ZrW2Si2 in P4/mbm, in the unit cell of ZrTa2Si2
functional: BEEF-vdW
density of states within about 0.2 eV of the Fermi energy: 0.661 states/eV per atom

Fr2MoAgCl6 in Fm-3m
functional: optPBE-vdW
atomic volume: 29.2 Å^3/atom

La2PtPdP2 in P-6m2
functional: BLYP
remark: without LO-TO splitting
ω_max(Γ): 240 cm^-1

Zr3SiSe in Cmcm, +0.8% (001) biaxial strain
functional: MACE-MPA-0 (machine-learned potential)
E_strain: 1.122 meV per atom
⟨σ_∥⟩ (tension positive): 1.076 GPa